DFT results

| crystal | system | theory | remark | result |
|---|---|---|---|---|
| Si(100)-(2×1) surface made up of H–Si–Si–OH dimers with all OH groups on one side of the row | band of the Hf-N stretch of N bonded to two C and Hf (mixed with the rock of CH3 bonded to N; 3 modes per cell) at the reacting site after the step O-H* + Hf(NEtMe)4 → O-Hf(NEtMe)3* + HNEtMe, 1.2 nm² surface cell | GGA-PBEsol | the product may have lower forms | mean length of the stretching bonds 2.036 Å |
| NH2-terminated α-cristobalite SiO2(101) (4.9 NH2/nm²) | band of the antisymmetric C-H stretch of CH3 bonded to N (the higher in wavenumber of 2 such; 2 modes per cell) at the reacting site after the step N-H* + Hf(NEtMe)4 → N-Hf(NEtMe)3* + HNEtMe, 1.6 nm² surface cell | r2SCAN+rVV10 | one of several forms of this termination; the product may have lower forms | mean length of the stretching bonds 1.095 Å; Cartesian force constant between the bond's two atoms (along the bond) 29.2 eV/Å²; share of the named motion in the band 70 % |
| β-Si3N4(0001) surface terminated with 6.0 NH2 and 6.0 NH per nm² | band of the symmetric C-H stretch of CH3 bonded to O (one mode per cell) at the reacting site after the step N-H* + Hf(MeCp)2Me(OMe) → N-Hf(MeCp)2(OMe)* + CH4, 1.5 nm² surface cell | r2SCAN+rVV10 | the product may have lower forms | mean length of the stretching bonds 1.099 Å; Cartesian force constant between the bond's two atoms (along the bond) 27.8 eV/Å² |
| Ge(100)-(2×1) surface made up of H–Ge–Ge–OH dimers with all OH groups on one side of the row | band of the Si-O stretch of O bonded to Ge and Si (mixed with the Ge-O stretch of O bonded to Ge and Si; one mode per cell) at the reacting site after the step O-H* + SiMe3(NMe2) → O-SiMe3* + HNMe2, 1.3 nm² surface cell | rev-vdW-DF2 | the product may have lower forms | mean length of the stretching bonds 1.684 Å |